Simulation summary

Sr2Ca2Zn3 (R-3m); vdW-DF-C09; density of states within about 0.4 eV of the Fermi level: 0.705 states/eV per atom
Mg12RhIn3 (P4/mmm), Ga substituting for In (Ga_{In}) (site 2 of 2), 1 of 6 replaced; optPBE-vdW; density of states within about 0.4 eV of the Fermi level: 0.438 states/eV per atom
Ba2GeBi5 (I4mm), neutral Bi vacancy (5-fold site), 32-atom cell; DFT-r2SCAN; density of states within about 0.4 eV of the Fermi level: 0.450 states/eV per atom
CaAu2Zn5 (Immm); vdW-DF3-opt2; density of states within about 0.4 eV of the Fermi level: 0.382 states/eV per atom
CaMg4Ag2 (P42/mnm); DFT-PBEsol; density of states within about 0.4 eV of the Fermi level: 0.417 states/eV per atom
Cu5Ge (R32), neutral Ge vacancy (V_{Ge}), 24-atom supercell; DFT-r2SCAN; density of states within about 0.4 eV of the Fermi level: 0.290 states/eV per atom
Co3Ni5 (Pmm2), neutral antisite Co on the Ni sublattice (Co_{Ni}) (site 5 of 5), 32-atom supercell; DFT-r2SCAN; density of states within about 0.4 eV of the Fermi level: 1.026 states/eV per atom; spin polarisation near the Fermi level: -73.88 %; net spin moment of the cell: 37.95 μB; largest spin moment on one atom: 1.973 μB
Sc4RuPd3 (P4/mmm); HISS; density of states within about 0.4 eV of the Fermi level: 0.406 states/eV per atom